{"formula": "as-grown Ge:Ga (Ga concentration 10^19.92 cm⁻³, growth at 800 °C)", "xc": "VASP (PBEsol with hybrid band edges)", "remark": "in holes, at the solubility limit", "log10 of the doping limit per cm³": 20.58}
{"formula": "SnSe with Na impurities at 10^18.56 cm⁻³, grown at 300 °C under conditions corresponding to 1 on a scale from anion-poor (0) to anion-rich (1)", "xc": "VASP (PBEsol with hybrid band edges)", "remark": "in holes, at the solubility limit", "log10 of the doping limit per cm³": 19.42}
{"formula": "GaAs, doped with 10^15.5 cm⁻³ Be and 10^17.5 cm⁻³ O, grown at 600 °C with anion share 0.8", "xc": "VASP (PBEsol)", "remark": "in holes, at the solubility limit", "log10 of the doping limit per cm³": 16.38}
{"formula": "zinc-doped GaAs with a dopant concentration of 10^17.85 cm⁻³, annealed at 400 °C after growth at 600 °C, an anion share of 0.38 and a hydrogen partial pressure of 10^−1 bar", "xc": "VASP (PBEsol with hybrid band edges)", "remark": "in holes, at the solubility limit", "log10 of the doping limit per cm³": 19.23}
{"formula": "4H-SiC:Al ([Al] = 10^20.15 cm⁻³, growth temperature 2100 °C, anion share 1)", "xc": "VASP (PBEsol with hybrid band edges)", "remark": "in holes, at the solubility limit", "log10 of the doping limit per cm³": 17.86}
{"formula": "ZnTe, doped with 10^18 cm⁻³ Li, grown at 925 °C with anion share 1", "xc": "HSE (33% exact exchange) defect energies in mass action", "remark": "in holes, at the solubility limit", "log10 of the doping limit per cm³": 19.62}